trigonal ScGe2InSe5 in P3m1, lattice fixed to that of ScGe2BiSe5
functional: DFT (LDA)
density of states N(E) averaged over approximately EF ± 0.2 eV: 0.311 states/eV per atom

trigonal CoCuSn2 in P-3m1
functional: DFT (LDA)
density of states N(E) averaged over approximately EF ± 0.2 eV: 0.604 states/eV per atom
mean carrier speed at the Fermi energy: 5.668 10⁵ m/s

tetragonal Lu2PdAg in P4/mmm, uniaxial ε_[110] = +1.5%, ε⊥ = 0
functional: WC
remark: doubtful
density of states N(E) averaged over approximately EF ± 0.2 eV: 0.574 states/eV per atom
mean carrier speed at the Fermi energy: 6.506 10⁵ m/s

trigonal TiSnS2Se2 in P-3m1, at a pressure of 6 GPa
functional: rVV10
density of states N(E) averaged over approximately EF ± 0.2 eV: 0.192 states/eV per atom